Calculated properties

Crystal  Space group  Method  Formation enthalpy [eV/atom]
Li4BN2(N3)  C2/m, monoclinic  DFT (r2SCAN)  -0.6